First-principles data

A gallium substitutional on zinc (GaZn) in cubic U-Ni-Zn compound UNi₄Zn in F4̄3m, #216 (on 1 of 4 sublattice sites) was studied in HSE06, where its electronic DOS in a window of about ±0.4 eV centered on the Fermi energy equals 0.675 states/eV per atom.
A neutral gallium-on-magnesium antisite (GaMg) (13-fold site) in tetragonal Mg-Ga-Sn compound Mg₄GaSn₃ in P4/mmm, #123 (supercell size: 32 atoms, reference: pure elements) was studied in PBEsol, where its energy of formation equals 0.4 eV.
the (110) monoclinic strontium tin sulfide SrSnS₂ surface in P2₁/m, #11 (8.8 Å thin film) was studied in HISS, where its ionization energy equals 4.0 eV.
monoclinic yttrium cobalt copper sulfide Y₄CoCuS₂ in Pm, #6 was studied in r2SCAN, where its ρ_calc equals 5.342 g/cm^3, its nearest-neighbor distance averaged over all atoms equals 2.689 angstrom, its average nearest-neighbor distance around Cu (CN = 2) equals 2.475 angstrom and its average nearest-neighbor distance around Co (CN = 2) equals 2.475 angstrom.
An oxygen substitutional on nitrogen (ON) (site 3 of 3) in trigonal scandium indium aluminum nitride Sc₃In₂AlN₆ in P3̄m1, #164 (on 1 of 18 sublattice sites) was studied in MACE-MPA-0+D3(BJ) (machine-learned potential), where its substitution energy equals -2.5 eV.
Within r2SCAN, Hg substituting for Ga in rhombohedral LaGaO3 in R-3c (1 in 6) is found to have a total spin moment m_s of the cell of 1 μ_B and a max. atomic spin moment m_s of 0.221 μ_B.
Within HISS, the (100) orthorhombic B₂NP surface in Pmn2₁, #31 (4.3 Å thin film) is found to have an electron affinity χ of 4.7 eV.
Within r2SCAN, the (110) surface of VMnFeCo in F-43m (6.0 Å film) (remark: doubtful) is found to have a magnetic moment per atom of 1.3 Bohr magnetons per atom.
Within LDA, Ga2SbBi in I-42d is found to have an electronic DOS in a window of about ±0.4 eV centered on the Fermi energy of 0.072 states/eV per atom.
Hg substituting for Ga in D03 Fe3Ga in Fm-3m (25% Hg) was studied in AM05 (remark: doubtful: the average over energy may be far from the value at the Fermi level itself, and can even change the other way), where its electronic DOS in a window of about ±0.4 eV centered on the Fermi energy equals 0.965 states/eV per atom and its spin polarization around the Fermi energy equals -36.42 %.
orthorhombic Pd-Sn compound PdSn₅ in Fmmm, #69 was studied in r2SCAN+rVV10, where its electronic DOS in a window of about ±0.4 eV centered on the Fermi energy equals 0.423 states/eV per atom.
tetragonal hafnium zirconium palladium germanide HfZrPd₂Ge₄ in P4mm, #99 was studied in r2SCAN+SOC, where its mean atomic volume equals 17 Å3/atom.